{"formula": "rhombohedral BaTiO3", "sg": "R3m", "case": "Ag on Ba's site", "xc": "r2SCAN with HSE06 band edges + a polaron self-interaction correction", "remark": "less sure for a partly filled d or f shell; a charge may not be stable; the host's gap is unsure; this method missed its lab check", "(0/+) level relative to the valence band maximum [eV]": 1.00, "(0/+) level's depth below the conduction band minimum [eV]": 2.96, "(-/0) level relative to the valence band maximum [eV]": 1.02, "(-/0) level's depth below the conduction band minimum [eV]": 2.94}
{"formula": "dissociation of adsorbed HCOOH into adsorbed CHOH and O on Mo(110) at an EtCp precoverage of 2.3 nm⁻²", "case": "1.75 nm² cell", "xc": "optB88-vdW//rev-vdW-DF2", "remark": "the same calculation in rev-vdW-DF2 missed its lab check on clean surfaces' barriers; any barrier to entering the layer is left out", "transition-state level on the energy profile, with the gas-phase reactant as zero [eV]": -0.95}